Computed values

Formula & Symmetry & Method & Result & experimental value \\
\hline
Pd$_{2}$Cu$_{2}$H & P4/mmm & r2SCAN+rVV10 & density 10.27 g/cm³; energy above competing phases 17 meV/atom; cohesive energy 3.99 eV/atom; states at Fermi level 0.26 per eV per atom & - \\
alpha-bismuth(III) telluride & - & r2SCAN+rVV10 & density 7.59 g/cm³; cohesive energy 2.79 eV/atom & density 7.73 g/cm³ (tetradymite), cohesive energy 2.34 eV per atom (heats of formation) \\